MACE-MPA-0 (machine-learned potential) gives O6 Sc3 V1 (space group R3) a K0 of 171 GPa.
PET-MAD-S 1.6 (machine-learned potential) predicts that Ca3 Ge1 In2 (space group Cmmm) has a K0 of 39 GPa.
PET-OMAD-S (machine-learned potential) gives antiperovskite Sr3SnO (space group Pm-3m) a K0 of 48 GPa.
PET-OMat-S (machine-learned potential) gives ZrRuSe (space group F-43m) a K0 of 146 GPa.